Computed values

r²SCAN+rVV10//rev-vdW-DF2 predicts that Cl on IrSi(011) (b < a < c), Si-terminated and precovered with 5.1 F adatoms/nm² (periodic surface cell of 1.57 square nanometres) (remark: the same calculation in rev-vdW-DF2 missed its lab check on clean surfaces) has a binding energy to the surface (negative if bound) of -2.86 eV and a ΔE_ads relative to the clean surface (positive = weaker adsorption) of 0.94 eV.

rev-vdW-DF2 gives H2(ads) on Ru(10-15) at a preadsorbed TMM coverage of 3.0 nm⁻² (1.35 nm² cell, tmm: trimethylenemethane) (remark: this method missed its lab check on clean surfaces; the search may have missed a lower arrangement of the layer) a binding energy to the surface (negative if bound) of -0.33 eV.

HSE06-D3//r²SCAN+rVV10 predicts that Mo(CO)6/H:4H-SiC(0001), with each top-layer Si bonded to a single H (undissociated, 1.02 molecules/nm²) (remark: not checked against measurements) has a ΔE_ads (negative means binding) of -0.43 eV.

rev-vdW-DF2//r²SCAN+rVV10 gives Hf(NMe2)4 adsorbed on bare β-Si3N4(10-10) (coverage 0.76 per nm², intact) (remark: not checked against measurements; at best metastable, as a reacted form is lower in r2SCAN+rVV10; a bond of the surface opens) a ΔE_ads (negative means binding) of -4.58 eV.

optB88-vdW//rev-vdW-DF2 gives Mo((CH3)3CN)2Cl2 adsorbed on Mo(110) precovered with 9.1 CO per nm² (periodic surface cell of 1.75 square nanometres) (remark: the same calculation in rev-vdW-DF2 missed its lab check on clean surfaces; the surface itself rearranges; the layer rearranges into a higher form than its reference, and a lower one may exist; it may split as it lands; a ligand has nearly left the adsorbed molecule) a binding energy to the surface (negative if bound) of -2.49 eV.

rev-vdW-DF2 predicts that MoO2I/MoSi2(110) (tetragonal phase, Mo/Si-terminated) (remark: this method missed its lab check) has a binding energy to the surface (negative if bound) of -4.93 eV and a ΔE_form (ref. Mo(s), HI(g), H2O(g), H2(g)) of -3.17 eV.

rev-vdW-DF2//r²SCAN+rVV10 predicts that SiMe3(NMe2) adsorbed on Si(111), with one OH on each top Si atom (undissociated, 0.87 molecules/nm²) (remark: not checked against measurements; an idealized termination) has a ΔE_ads (negative means binding) of -0.73 eV.

r²SCAN+rVV10//rev-vdW-DF2 predicts that CO2 adsorbed on Ir(111) precovered with 3.9 CO per nm² (1.03 nm² cell) (remark: the same calculation in rev-vdW-DF2 missed its lab check on clean surfaces) has a binding energy to the surface (negative if bound) of -0.27 eV and a ΔE_ads relative to the clean surface (positive = weaker adsorption) of -0.01 eV.

rev-vdW-DF2//r²SCAN+rVV10 gives hexafluorobutadiene adsorbed on bare wurtzite ZnO(10-10) (coverage 0.75 per nm², intact) (remark: not checked against measurements; a bond of the surface opens) a ΔE_ads (negative means binding) of -1.84 eV.

ωB97M-V//r²SCAN+rVV10 gives Ta(NtBu)(NEt2)3 adsorbed on chlorinated monoclinic HfO2(-111), with 2.3 terminal Cl and 6.9 bridging Cl per nm² (coverage 0.57 per nm², intact) (remark: not checked against measurements) a ΔE_ads (negative means binding) of -1.15 eV.

rev-vdW-DF2 predicts that SiH3Cl adsorbed on Ru/Si-terminated CsCl-type RuSi(110) precovered with 14.4 Si per nm² (0.97 nm² cell) (remark: this method missed its lab check on clean surfaces) has a binding energy to the surface (negative if bound) of -0.32 eV.

vdW-DF2 gives OH adsorbed on bare TiC(100) (coverage 0.82 per nm², intact) (remark: the same calculation in r2SCAN+rVV10 missed its lab check; at best metastable, as a reacted form is lower in r2SCAN+rVV10) a ΔE_ads (negative means binding) of -2.84 eV.